DFT results

HfSiSe (space group P4/nmm), -2% biaxial strain in the (001) plane; PBEsol (remark: doubtful); energy relative to the unstrained cell: 10.81 meV/atom
GaAl2PAs2 (space group No. 156), uniaxial [0001] strain of -0.5%; PBEsol; energy relative to the unstrained cell: 0.246 meV/atom; uniaxial stress, positive in tension: -0.667 GPa